When an MFM capacitor at 0 V (ferroelectric: tetragonal P4mm PbTiO3 (001), both electrodes: Ir (001)) (16 cation planes thick, ending in TiO2 below and PbO above, fcc Ir strained to fit the film, abrupt single-domain model, polarized away from the top interface, planes counted from the interface that the polarization points away from) is calculated with r2SCAN+rVV10 (remark: not checked against measurements), the out-of-plane polar cation-anion offset in cation plane 7 is 0.33 Å, the out-of-plane polar cation-anion offset in cation plane 8 is 0.26 Å, the out-of-plane polar cation-anion offset in cation plane 9 is 0.33 Å, the out-of-plane polar cation-anion offset in cation plane 10 is 0.26 Å, the out-of-plane polar cation-anion offset in cation plane 11 is 0.32 Å and the out-of-plane polar cation-anion offset in cation plane 12 is 0.25 Å.

When a shorted capacitor of wurtzite Al0.67Sc0.33N (0001) on Pt(111) and under Pd(111) (8 cation planes thick, ordered alloy with zigzag chains of the rarer cation, fcc Pt and fcc Pd strained to fit the film, abrupt single-domain model, polarized toward the top interface, planes counted from the interface that the polarization points away from) is calculated with r2SCAN+rVV10 (remark: not checked against measurements), the out-of-plane polar cation-anion offset in cation plane 7 is 0.50 Å and the out-of-plane polar cation-anion offset in cation plane 8 is 0.55 Å.

We ran r2SCAN+rVV10 on a wurtzite ZnO(0001) capacitor with N-terminated WN(0001) electrodes under short-circuit boundary conditions (8 cation planes thick, NiAs-type WN strained to fit the film, abrupt single-domain model, planes counted from the interface that the polarization points away from) (remark: not checked against measurements; an electrode reconstructed) and found that its out-of-plane polar cation-anion offset in cation plane 7 is 0.63 Å and its out-of-plane polar cation-anion offset in cation plane 8 is 0.67 Å.

We ran r2SCAN+rVV10 on a shorted capacitor of wurtzite Al0.67Sc0.33N (0001) on Pt(111) and under Au(111) (8 cation planes thick, ordered alloy with zigzag chains of the rarer cation, fcc Pt and fcc Au strained to fit the film, abrupt single-domain model, polarized away from the top interface, planes counted from the interface that the polarization points away from) (remark: not checked against measurements) and found that its out-of-plane polar cation-anion offset in cation plane 7 is 0.50 Å and its out-of-plane polar cation-anion offset in cation plane 8 is 0.55 Å.